Computed values

| compound | case | functional | remark | result |
|---|---|---|---|---|
| gas-phase reaction W(iPr)F5 → WF5 + iPr | - | a collision-limit estimate on PBE0-D3(BJ) | not checked against measurements | log10 of the upper limit to the high-pressure-limit rate constant (s⁻¹) at 200 °C 1.2; log10 of the upper limit to the high-pressure-limit rate constant (s⁻¹) at 300 °C 4.5; log10 of the upper limit to the high-pressure-limit rate constant (s⁻¹) at 400 °C 6.9 |
| a-InGaO (In:Ga = 1:5) | Ga atom (bonded to 5 O; to 4 O without the defect; 2.44 Å from the defect) at an O vacancy (charge +2; the missing O was bonded to 3 Ga; nearest metals Ga at 1.7 Å, Ga at 2.1 Å, Ga at 2.2 Å, Ga at 2.4 Å and Ga at 3.2 Å) | LAK on r²SCAN geometries | such values missed their lab check; a learned potential made the glass | nuclear quadrupole coupling constant C_Q of ⁷¹Ga -9.2 MHz |
| isolated neutral Ti–Zr atom pair | lowest state identified, atoms colliding head-on, vs. initial relative kinetic energy | scalar-relativistic MP2 | not checked against measurements; less sure, as one determinant describes the pair poorly; far from CCSD(T), as second order isn't enough | distance of closest approach at 1 eV 1.597 Å; distance of closest approach at 3 eV 1.546 Å |
| beta-Si$_3$N$_4$ | lead at the silicon position, μ$_{tot}$(q = -1) = 1 μB, μ$_{tot}$(q = -2) = 0 μB | r2SCAN meta-GGA | one charge is never the lowest (negative U); it has rearranged away from the named sites; such energies were too low in their lab check | vertical optical emission energy, conduction band to defect, charge -1 before capture 0.43 eV; optical ionization energy (vertical) for electron detrapping from charge -2 3.99 eV; E$_{em}$ for hole capture at q = -2 (vertical, if radiative) 1.00 eV; vertical hole photoionization energy of the defect in charge state -1 4.56 eV |